DFT results

Within r²SCAN, Rh3Ge2Se2 (R-3m) is found to have a bulk modulus of 119 GPa.
VMnP (#129) was studied in GGA-PBE, where its volume equals 12.1 Å³/atom.
ordered W0.4Mo0.6 (#12) (+1% uniaxial strain along [001]) was studied in optB86b-vdW, where its mean density of states in a window of roughly ±0.2 eV centred on E_F equals 0.578 states/eV per atom.
ordered Si0.5Ge0.25Sn0.25 (#156) (-1% biaxial strain in the (0001) plane) was studied in GGA-PBE, where its strain energy equals 2.573 meV atom⁻¹ and its direction-averaged in-plane stress σ_ip (positive for tension) equals -1.563 GPa.